DFT results

[CCSD(T)//ωB97X-D3(BJ)] gas-phase dissociative electron attachment e⁻ + SnCl(NMe2) → Sn(NMe2)⁻ + Cl (remark: not checked against measurements): thermochemical threshold energy at 0 K = 3.44 eV
[PBE0-D3(BJ)//ωB97X-D3(BJ)] the gas-phase dissociative ionization e⁻ + MoOCl(OMe) → MoCl(OMe) + O⁺ + 2 e⁻ (remark: not checked against measurements): thermochemical threshold energy at 0 K = 20.33 eV
[CCSD(T)//ωB97X-D3(BJ)] gas-phase dissociative ionization e⁻ + SiPh(OMe) → Si(OMe) + Ph⁺ + 2 e⁻ (remark: not checked against measurements): thermochemical threshold energy at 0 K = 11.96 eV
[r2SCAN-D4//ωB97X-D3(BJ)] the gas-phase ion-pair formation e⁻ + NO → N⁺ + O⁻ + e⁻ (remark: not checked against measurements): thermochemical threshold energy at 0 K = 19.77 eV
[ωB97M-V//ωB97X-D3(BJ)] the gas-phase dissociative electron attachment e⁻ + ZnMe(SH) → Zn(SH) + CH3⁻ (remark: not checked against measurements): thermochemical threshold energy at 0 K = 3.11 eV
[r2SCAN-D4//ωB97X-D3(BJ)] gas-phase dissociative ionization e⁻ + AlMe2(OPh) → AlMe(OPh) + CH3⁺ + 2 e⁻ (remark: not checked against measurements): thermochemical threshold energy at 0 K = 13.42 eV
[CCSD(T)//ωB97X-D3(BJ)] the gas-phase dissociative ionization e⁻ + AlH(OtBu) → Al(OtBu)⁺ + H + 2 e⁻ (remark: not checked against measurements): thermochemical threshold energy at 0 K = 9.93 eV
[ωB97M-V//ωB97X-D3(BJ)] gas-phase DEA channel TiF3(NH2) + e⁻ → TiF3⁻ + NH2 (remark: not checked against measurements): thermochemical threshold energy at 0 K = 2.35 eV
[PBE0-D3(BJ)//ωB97X-D3(BJ)] EI fragmentation CH2CHO + e⁻ → [CH2]⁺ + HCO + 2e⁻ (gas phase), parent molecule: vinoxy radical (remark: not checked against measurements): thermochemical threshold energy at 0 K = 14.77 eV
[r2SCAN-D4//ωB97X-D3(BJ)] gas-phase ion-pair formation e⁻ + ZnH(NEt2) → Zn(NEt2)⁺ + H⁻ + e⁻ (remark: not checked against measurements): thermochemical threshold energy at 0 K = 9.74 eV
[CCSD(T)//ωB97X-D3(BJ)] the gas-phase dissociative ionization e⁻ + Al(SH)3 → Al(SH)2⁺ + SH + 2 e⁻ (remark: not checked against measurements): thermochemical threshold energy at 0 K = 11.14 eV
[B2GP-PLYP-D3(BJ)//ωB97X-D3(BJ)] gas-phase dissociative ionization e⁻ + Mo(CO)3(PMe3) → Mo(CO)2(PMe3)⁺ + CO + 2 e⁻ (remark: not checked against measurements): thermochemical threshold energy at 0 K = 8.73 eV